First-principles data

Within r2SCAN, the (110) surface of CaF2 (space group Fm-3m) (ending in half a plane of CaF2 over CaF2) is found to have an outward shift δz of outer Ca atoms with respect to mid-slab of -0.22 Å and an outward shift δz of outer F atoms with respect to mid-slab of -0.04 Å.

an Al3PtHf2(01-12) slab (space group R-3m) (top layer half a layer of Al, then Hf) was studied in r2SCAN, where its outward shift δz of outer Al atoms with respect to mid-slab equals -0.04 Å.

Within r2SCAN, a Cu3Tb3Sb4(110) slab (space group I-43d) (top layer half a layer of TbCu, then Sb) is found to have an outward shift δz of outer Tb atoms with respect to mid-slab of -0.38 Å and an outward shift δz of outer Cu atoms with respect to mid-slab of -0.27 Å.

Within r2SCAN, an OsTmB4(100) slab (space group Pbam) (top layer B, then B) is found to have an outward shift δz of outer B atoms with respect to mid-slab of -0.20 Å.

Within r2SCAN, a Ni2Sc3Si3(010) slab (space group Cmcm) (top layer 2 Sc, then 2 Si) is found to have an outward shift δz of outer Sc atoms with respect to mid-slab of -0.11 Å.

a MnFeO4B(010) slab (space group Pnma) (top layer half a layer of MnFeO4B, then MnFeO4B) was studied in r2SCAN+U, where its outward shift δz of outer Mn atoms with respect to mid-slab equals -0.17 Å, its outward shift δz of outer Fe atoms with respect to mid-slab equals -0.25 Å and its outward shift δz of outer B atoms with respect to mid-slab equals -0.12 Å.

a rock salt TiN(111) slab (space group Fm-3m) (top layer half a layer of Ti, then N) was studied in r2SCAN, where its outward shift δz of outer Ti atoms with respect to mid-slab equals -0.28 Å.

Within r2SCAN, a defect spinel Ti3Zn2O8(210) slab (top layer O (out of TiO), then O, Zn, TiO3, Ti (out of TiO) and 3 O) is found to have an outward shift δz of outer O atoms with respect to mid-slab of 0.12 Å.

Within r2SCAN, the (111) surface of Pt2CuAl (space group P4/mmm) (ending in Pt2CuAl over Pt2CuAl) is found to have an outward shift δz of outer Cu atoms with respect to mid-slab of 0.09 Å, an outward shift δz of outer Pt atoms with respect to mid-slab of -0.09 Å and an outward shift δz of outer Al atoms with respect to mid-slab of 0.03 Å.

a Ru4Y3Ge13(110) slab (space group Pm-3n) (top layer half a layer of Ru2Ge, then 3 Ge) was studied in r2SCAN, where its outward shift δz of outer Ru atoms with respect to mid-slab equals -0.22 Å and its outward shift δz of outer Ge atoms with respect to mid-slab equals -1.24 Å.

a Nb2Sr3O7(001) slab (space group I4/mmm) (top layer O, then Sr) was studied in r2SCAN, where its outward shift δz of outer O atoms with respect to mid-slab equals -0.04 Å.

The (51-2) surface of La3Si3Cl2 (space group C2/m) (ending in Cl (out of SiCl) over Si (out of SiCl) and La2Si2Cl) was studied in r2SCAN+rVV10, where its outward shift δz of outer Cl atoms with respect to mid-slab equals -0.06 Å.

Within r2SCAN+U, a wolframite-type MoNiO4(001) slab (top layer O, then O) is found to have an outward shift δz of outer O atoms with respect to mid-slab of -0.24 Å.

Within r2SCAN, a Sn2Mn2Ba(101) slab (space group I4/mmm) (top layer half a layer of Ba, then Mn) is found to have an outward shift δz of outer Ba atoms with respect to mid-slab of -0.24 Å.

a cubic TiRb2F6(111) slab (top layer Rb, then 3 F) was studied in r2SCAN, where its outward shift δz of outer Rb atoms with respect to mid-slab equals -0.15 Å.

The (100) surface of V2C (space group Pnma) (ending in V over C) was studied in r2SCAN, where its outward shift δz of outer V atoms with respect to mid-slab equals -0.21 Å.

an AlH2P3O10·2H2O(100) slab (space group P2/c) (top layer H, then H and 2 O) was studied in r2SCAN+rVV10, where its outward shift δz of outer H atoms with respect to mid-slab equals -0.36 Å.

The (10-11) surface of Mg3Au (space group P63/mmc) (ending in Mg over 2 Mg) was studied in r2SCAN, where its outward shift δz of outer Mg atoms with respect to mid-slab equals -0.28 Å.

Within r2SCAN, the (010) surface of Rb2Pb4O7 (space group P-1) (ending in Rb2PbO2 over O) is found to have an outward shift δz of outer Rb atoms with respect to mid-slab of -0.19 Å, an outward shift δz of outer Pb atoms with respect to mid-slab of 0.08 Å and an outward shift δz of outer O atoms with respect to mid-slab of -0.07 Å.

Within r2SCAN, the (001) surface of Cu2ZnSnS4 (space group I-42m) (ending in half a plane of Cu over 2 S) is found to have an outward shift δz of outer Cu atoms with respect to mid-slab of -1.04 Å.

a La2OC2N4(100) slab (space group C2/c) (top layer N, then C) was studied in r2SCAN, where its outward shift δz of outer N atoms with respect to mid-slab equals -0.11 Å.

The (111) surface of VMn (space group Pm-3m) (ending in half a plane of Mn over V) was studied in r2SCAN, where its outward shift δz of outer Mn atoms with respect to mid-slab equals -0.09 Å.

Within r2SCAN, a Pt2Ni5(001) slab (space group C2/m) (top layer half a layer of Ni, then Pt) is found to have an outward shift δz of outer Ni atoms with respect to mid-slab of -0.29 Å.

Within r2SCAN+rVV10, a wurtzite-stannite SnHgAg2S4(010) slab (top layer Ag2S2, then S) is found to have an outward shift δz of outer Ag atoms with respect to mid-slab of -0.59 Å and an outward shift δz of outer S atoms with respect to mid-slab of 0.15 Å.